Simulation summary

mBEEF gives Co6IrPtSi4 in Pm a net magnetic moment of 0.34 μB/atom. PBEsol gives Cu6In2SbSn in Pmm2 a volume of 16.8 Å³/atom.